Computed values

RhMg7 (R-3m, No. 166) was studied in r2SCAN, where its average Bader charge of Mg equals 0.83 e and its average Bader charge of Rh equals -5.80 e.